DFT results

formula; symmetry; method; result
BaRuIn3; Pm-3m; DFT-r2SCAN; "log moment slope with log volume 3.60; hydrostatic bulk modulus 65.8 GPa"
Ca3Au3Al; C2/m; DFT-r2SCAN; "mean Bader charge (Ca) 1.40 e; mean Bader charge (Au) -1.84 e; mean Bader charge (Al) 1.33 e"
Sr3Mn2ScO9; P-3m1; r2SCAN+U; "mean Bader basin volume (Sr) 15.5 Å³; mean Bader basin volume (Mn) 6.5 Å³; mean Bader basin volume (Sc) 7.8 Å³; mean Bader basin volume (O) 12.2 Å³"
Sr8Rh2Pd; P-1; DFT-r2SCAN; formation energy -0.2 eV per atom
NaBiCd2F8; I4/mmm; r2SCAN shifted to the HSE06 gap; "refractive index at 589 nm (across c) 1.65; refractive index at 589 nm (along c) 1.66"
Hf2Ti3In3; Immm; DFT-r2SCAN; "mean Bader charge (Hf) 0.41 e; mean Bader charge (Ti) 0.80 e; mean Bader charge (In) -1.07 e"
Y5HfN6; C2/m; DFT-r2SCAN; "reflectance (450 nm) 25 %; reflectance (550 nm) 17 %; reflectance (633 nm) 10 %; reflectance (650 nm) 8 %"
VNi3Pd2; Cmmm; DFT-r2SCAN; "electrons per atom (filled shells, V 3d) 3.8; band centre from the Fermi level (filled shells, V 3d) -2.64 eV; electrons per atom (filled shells, Ni 3d) 8.8; band centre from the Fermi level (filled shells, Ni 3d) -1.82 eV; electrons per atom (filled shells, Pd 4d) 9.3; band centre from the Fermi level (filled shells, Pd 4d) -3.73 eV"